First-principles data

a shorted capacitor of wurtzite AlN (0001) between RuAl(110) electrodes, 8 cation planes thick, CsCl-type RuAl strained to fit the film, abrupt single-domain model, polarized from bottom to top, with one N vacancy in the outermost layer at the bottom interface, one per 83 Å², neutral cell / r2SCAN+rVV10 (remark: not checked against measurements; the electrode is strained by up to 6.2%; an electrode reconstructed) / distance of the closest ruthenium atom from the vacancy site in the optimised geometry: 1.70 Å / distance of the closest nitrogen atom from the vacancy site in the optimised geometry: 2.88 Å / distance of the closest aluminum atom from the vacancy site in the optimised geometry: 1.72 Å